Calculated properties

We ran r2SCAN meta-GGA on Al₃Sc₂ (Fdd2) and found that its formation energy is -0.45 eV/atom.
We ran r2SCAN meta-GGA on C₃Ta₂V₂ (R3̄m) and found that its formation energy is -0.62 eV/atom.
When lithium lanthanum tungstate (P1̄) is calculated with HSE06 hybrid DFT, the formation energy is -2.57 eV/atom.
We ran r2SCAN meta-GGA on GdInO3 (Ibca) and found that its formation energy is -2.73 eV/atom.
When GdNi₉Y₂ (R3̄m) is calculated with r2SCAN meta-GGA, the formation energy is -0.34 eV/atom.
We ran r2SCAN meta-GGA on AlK₃Se₃ (P2₁/c) and found that its formation energy is -1.40 eV/atom.
When Ba16Co15FeO48 (P1) is calculated with r2SCAN+U, the formation energy is -1.97 eV/atom.
When CCr₂PrSi₂ (P4/mmm) is calculated with r2SCAN+rVV10, the formation energy is -0.43 eV/atom.
When AlMgO₄Sc (P2/m) is calculated with r2SCAN+rVV10, the formation energy is -3.44 eV/atom.
When Si₂ThW (Pnma) is calculated with DFT-LDA, the formation energy is -0.51 eV/atom.
When Cd₃Cs₂K₂O₅ (P1̄) is calculated with r2SCAN meta-GGA, the formation energy is -1.28 eV/atom.
We ran r2SCAN+rVV10 on Zr3Tc2In (P-3m1) and found that its formation energy is -0.41 eV/atom.